gaseous IrFCl3, name: trichlorofluoroiridium; ωB97M-V//ωB97X-D3(BJ) (remark: spin-contaminated); energy change on structural relaxation of the cation after vertical ionization -1.07 eV
diamond cubic Si [Fd-3m], Hf at an interstitial site, charge +2, spin 1, about C3v symmetry, nucleus: Hf with 10 Si at 2.52 to 2.85 Å, part of the defect and with the most spin; PBEsol on HSE06 geometries (remark: the ground state is unsure); net spin within the atom's Voronoi cell 0.359 electrons
monoclinic HfO2 [P21/c], Au atom occupying a Hf lattice site, spin magnetic moments of 1 and 0 μB in charge states 0 and -1, respectively; HISS (remark: one charge is never the lowest (negative U); such values missed their lab check); FWHM at 0 K of the luminescence from electron capture by a centre of charge 0 0.57 eV
aqueous conversion of [PbF(OH)(H2O)2] (seesaw, singlet) to [PbF(OH)] (bent, singlet), liquid water as the balancing species; ωB97M-V/SMD//B3LYP-D4 with no outer waters (remark: not checked against measurements); standard-state Gibbs free energy change (25 °C) -1.1 kJ/mol
Ni2B [I4/mcm]; rev-vdW-DF2 (remark: not checked against measurements); G_f at 200 °C (harmonic phonon calculation) -0.306 eV per atom; G_f at 300 °C (harmonic phonon calculation) -0.309 eV per atom; G_f at 400 °C (harmonic phonon calculation) -0.311 eV per atom
HfO2/SiO2 on Si(110), mean line of the regular O atoms inside the amorphous SiO2 on the channel's lower face in a stack; HSE06 ΔSCF (remark: one small model of the interface; includes this model's interface dipole); O 1s binding energy minus its mean inside the amorphous SiO2 on the top side of the channel -0.12 eV
(100)-oriented Si0.5Ge0.5 in the 2×1 dimer reconstruction with one chemisorbed H at every dimer atom, Ga atom (in C2H6Ga; bonded to 2 C, and to Ge of the surface) of reacted GaMe3 (split into C2H6Ga (on Ge) and CH3 (on Si)), coverage 0.82 × 10¹⁴ cm⁻²; PBEsol ΔSCF on r2SCAN+rVV10 geometries (remark: its lab check passed, but had no case like this; one random arrangement of the alloy; its calibration, in a metal, may not carry over; other products may be lower); Ga 2p3/2 core-level binding energy (CLBE, from the surface's pre-adsorption vacuum level, aligned to one measured peak) 1121.87 eV
vacancy-compensated Ca-doped Pca2₁ Hf0.5Zr0.5O2, Ca on 3.12% of cation sites and vacancies on 1.56% of O sites, (001) film, in-plane biaxial strain +2%, a single quasi-random Zr16Hf15CaO63 configuration; r2SCAN+rVV10 (remark: not checked against measurements); average clamped static dielectric constant 25.4; out-of-plane static relative permittivity of the film, strain-clamped 26.6; orientationally averaged ε_∞ 4.83; ε_11^S (static, a = long axis) 21.3; clamped static relative permittivity along b 28.2; ε_33^S (static, polar axis c) 26.6
clean (0001) facet of Ru, (2,4-dimethylpentadienyl)(ethylcyclopentadienyl)ruthenium adsorbed on a full inhibitor layer of butanethiol (bound by BuSH → C4H9S* + ½ H2; 5.7 per nm²), 1.57 nm² periodic slab model; optB88-vdW//r2SCAN+rVV10 (remark: not checked against measurements); adsorption energy for molecular (undissociated) adsorption, negative if favorable -0.70 eV
Ni2CuSn [Fm-3m], structure optimized with r2SCAN; LAK + Boltzmann transport with a constant mean free path (remark: not checked against measurements; the lattice has imaginary phonons at 295 K in one or more functionals); orbital contribution to the transverse MR ratio (3-axis avg., B·λ = 100 T·nm) 0.60 %; orbital contribution to the transverse MR ratio (3-axis avg., B·λ = 1000 T·nm) 16 %; longitudinal orbital MR ratio [ρ(B) − ρ(0)]/ρ(0) at Bℓ = 100 T nm, three-axis mean 0.13 %; longitudinal orbital MR ratio [ρ(B) − ρ(0)]/ρ(0) at Bℓ = 1000 T nm, three-axis mean 4.4 %
reaction AlH2(N(CH3)3)* → AlH(N(CH3)3)* + H* on Al-terminated γ-TiAl(110); RPBE//rev-vdW-DF2; E_a from the adsorbed reactant 0.26 eV
the reaction dmap* → CH3N(CH3)CH2C(CH3)O* + H* on Ni-terminated δ-Ni2Si(100) (axes b < a < c), dmap: 1-dimethylamino-2-propoxide; rev-vdW-DF2; TS C···H distance (bond cleavage) 1.65 Å; rigid-slab imaginary frequency at the first-order saddle point, given as a positive number 631 cm⁻¹; q_Bader(ads) at the TS -0.80 e; E_ZPE(TS) − E_ZPE(IS) -0.17 eV
polar orthorhombic (Pca21) ZrO2 with Y on 12.5% of the cation sites and compensating vacancies on 3.12% of the O sites, (001) film at +2% biaxial strain, one quasi-random Zr28Y4O62 cell, single domain, axis 1 the long one and 3 along the polarization as counted from fluorite; r²SCAN (remark: not checked against measurements; a more distorted form of the stress-free polar phase is lower); C44 68 GPa; C55 48 GPa; C66 79 GPa
Ru substituting for Al at the Σ5 (310)[001] symmetric tilt grain boundary in L1_2-Al3Sc, solute coverage of one atom per 1.06 nm²; r²SCAN (remark: not checked against measurements); E_seg,min (from a substitutional site in bulk Al3Sc, negative if bound) -1.64 eV
SiH3N(CH3)2 adsorbate on Mo5Si3(110), Si-terminated; detailed balance with unit sticking on r2SCAN+rVV10//rev-vdW-DF2 (remark: the same calculation in rev-vdW-DF2 missed its lab check on binding energies; some starts fell apart, so it may be short-lived); common logarithm of the desorption rate coefficient k_des in s⁻¹ at 200 °C 0.4; common logarithm of the desorption rate coefficient k_des in s⁻¹ at 300 °C 3.3; common logarithm of the desorption rate coefficient k_des in s⁻¹ at 400 °C 5.4
substitutional Be on the W site in amorphous W2N, averaged over sites; r²SCAN (remark: not checked against measurements; a learned potential made the glass; some hops end in hardly any well; sites were chosen for an easy hop of the host's atom); E_m into a neighbouring V_W 0.89 eV
an O vacancy near the interface of amorphous Al2O3 on β-Ga2O3(-201), 3.4 Å into the amorphous Al2O3 from interface 2, at a site bonded to 3 Al; r²SCAN (remark: one site in one model; one charge is only metastable; a nearby site is lower; a lower state of another sort isn't counted; a lower structure may be missing; the same calculation in HSE06 missed its lab check); (+2/+1) defect level above E_V of β-Ga2O3 3.70 eV; (+2/0) defect level above E_V of β-Ga2O3 3.29 eV
model of the native oxide film on cobalt, wurtzite CoO(0001) with bridging OH at a surface density of 5.7 nm⁻², reaction BuSH → SBu* + H* (by S-H scission; BuSH = butanethiol), 1.40 nm² periodic slab model; r2SCAN+rVV10 (remark: this method missed its lab check on barriers; a lower path may exist; an unconfirmed saddle; includes a rearrangement of the surface); E_a from the adsorbed state 0.21 eV
gas-phase reaction MnCp2 + H2O → MnCp(OH) + CpH; transition-state theory on ωB97M-V//PBE0-D3(BJ) (remark: not checked against measurements; the saddle lies below the separated products; a ground state's spin is unsure; the barrier from the reactants' complex may be much higher); log10 of the pseudo-first-order rate constant in s⁻¹ at 100 Pa of co-reactant and 200 °C -2.2; log10 of the pseudo-first-order rate constant in s⁻¹ at 100 Pa of co-reactant and 300 °C -1.4; log10 of the pseudo-first-order rate constant in s⁻¹ at 100 Pa of co-reactant and 400 °C -0.8
vanadium on Hf's site beside a vacancy of S in free-standing monolayer 1T-HfS2; rev-vdW-DF2 (remark: not checked against measurements); formation energy when neutral (from bcc V, hcp Hf and α-S) 4.87 eV
a C dangling bond (backed by three Si) near the interface of Al2O3 on 4H-SiC(0001), 1.0 Å into the 4H-SiC from interface 2, the C face, (000-1), of 4H-SiC against Al2O3, total charge 0, reaction: among the atoms of C• + H2, a step that breaks C-H and Al-H and forms C-H, Al-H and Al-H; LC-ωPBE + transition-state theory with a kT/h prefactor (remark: one path at one site in one model; a more direct path may be much lower; the dangling bond's spin starts on another atom; an end point may not be fully relaxed; more than one step, with one saddle converged; the same calculation in HSE06 missed its lab check); zero-point-corrected log10 of the reverse reaction rate in s⁻¹ at 125 °C 5.3; zero-point-corrected log10 of the reverse reaction rate in s⁻¹ at 400 °C 8.6
a-In–Ga–Zn–O with cation ratio In:Ga:Zn = 5:1:6, In atom (neighbours O at 2.09, 2.10, 2.12, 2.15 and 2.28 Å; nearest metal Zn at 3.01 Å; 4.16 Å from the defect) at interstitial H (charge 0; as H on metal; nearest metals Zn at 1.8 Å, Zn at 1.9 Å, In at 2.1 Å, Zn at 2.1 Å and In at 3.2 Å); r²SCAN (remark: a learned potential made the glass; the structure isn't a minimum in HSE06; this form is never the stable one in HSE06); s contribution to the local spin moment in the PAW sphere -0.002 electrons; l = 1 projected spin population in the atom's PAW augmentation sphere 0.002 electrons; on-site d spin population (PAW sphere) 0.003 electrons
monoclinic ZrO2, Ge atom occupying a Zr lattice site, charge +1, spin 1/2, about C1 symmetry, nucleus: Ge with 6 O at 1.85 to 2.18 Å, part of the defect, 2.88 Å from the atom with the most spin; PBEsol on HSE06 geometries (remark: the isotropic part lacks core polarization); isotropic ⁷³Ge hyperfine constant 0.77 MHz; ⁷³Ge anisotropic hf coupling A_aniso (A∥ = A_iso + 2A_aniso) -0.09 MHz
a-InGaZnO4 at a low density of 5.24 g/cm³, O atom (of those within 4 Å) whose 1s level changes most at an O vacancy (charge 0); r2SCAN ΔSCF (remark: not checked against measurements; a learned potential made the glass; some sites aren't minima in HSE06; some sites include a lasting rearrangement of the glass); mean O 1s core-level binding-energy shift over 32 sites (relative to the O mean in the defect-free film) 0.08 eV; ΔBE(O 1s) relative to the O mean in the defect-free film (min of 32 sites) -0.76 eV; highest O 1s core-level shift among 32 sites, relative to the mean O 1s binding energy of the defect-free film 0.91 eV; site-to-site variation (1σ) in the O 1s core-level shift across 32 sites 0.44 eV; O 1s XPS binding energy shift from the oxygen average of the defect-free film, mean of the 4 sites coordinated to 1 Ga and 2 Zn 0.43 eV; O 1s XPS binding energy shift from the oxygen average of the defect-free film, mean of the 3 sites coordinated to 1 Ga and 3 Zn 0.63 eV